Task: estimate the r2SCAN+rVV10 result for a rearranged form of amorphous InGaZnO4 with OH, after adsorbing 5.2 HCl per nm² (1.16 nm² cell) (remark: a rebuilt layer, which a real surface needn't reach; one patch of a glass that a learned potential made).
Answer: initial mean Bader charge on lifted surface Zn with 3 bonds to added Cl 1.33 e, Bader charge after modification (mean), lifted surface Zn bonded to 3 added Cl 1.21 e, mean interatomic distance r(Zn–O) in the unmodified structure for back bonds that remain intact when surface Zn binds 3 added Cl and is lifted 1.939 Å and mean interatomic distance r(Zn–O) in the modified structure for intact back bonds of outward-displaced surface Zn coordinated by 3 added Cl 1.942 Å

Task: estimate the HSE06-D3(BJ)//r2SCAN+rVV10 result for the reaction O-H* + HfCl4 → O-HfCl3* + HCl at a full inhibitor layer of butanoic acid (bound by nPrCOOH + OH* → C4H7O2* + H2O; 3.4 per nm²) on amorphous SiO$_2$ surface with an OH density of 4.1 nm⁻² (simulation cell cross-section 1.45 nm²) (remark: not checked against measurements; from a constrained structure, not a true saddle; one patch of a glass that a learned potential made; the slab has a lower form).
Answer: transition-state level, with the zero of energy at the separated reactants 0.49 eV, ΔE‡ (from the adsorbed state) 2.13 eV and ΔE‡ shift of the TS level by the inhibitor (inhibited − uninhibited, best site on each) 1.22 eV